crystal; space group; theory; net magnetic moment μ [Bohr magnetons per atom]
Ta7O13N3; No. 160; HSE06 hybrid DFT; 0.0